DFT results

- planar-constrained hexagonal h-AlN with 8.33% of the cations replaced by Ca and 8.33% by Hf, film constrained in plane to the (0001) net of the wurtzite phase, equibiaxial strain -2%, alloy modeled by one Al40Ca4Hf4N48 SQS: HSE06 on r²SCAN+rVV10 geometries (remark: not checked against measurements) VBM relative to the wurtzite film's VBM (anion-aligned) 0.78 eV, conduction band minimum relative to that of the wurtzite film, aligned at the anions 0.28 eV
- planar-constrained hexagonal h-AlN with 8.33% of the cations replaced by Zn and 8.33% by Zr, film constrained in plane to the (0001) net of the wurtzite phase, equibiaxial strain 0%, alloy modeled by one Al40Zn4Zr4N48 SQS: HSE06 on r²SCAN+rVV10 geometries (remark: not checked against measurements) VBM relative to the wurtzite film's VBM (anion-aligned) 0.97 eV, conduction band minimum relative to that of the wurtzite film, aligned at the anions 0.35 eV
- planar-constrained hexagonal h-AlN with 8.33% of the cations replaced by Mg and 8.33% by Si, film constrained in plane to the (0001) net of the wurtzite phase, equibiaxial strain -1%, alloy modeled by one Al40Mg4Si4N48 SQS: HSE06 on r²SCAN+rVV10 geometries (remark: not checked against measurements) VBM relative to the wurtzite film's VBM (anion-aligned) 1.23 eV, conduction band minimum relative to that of the wurtzite film, aligned at the anions 0.74 eV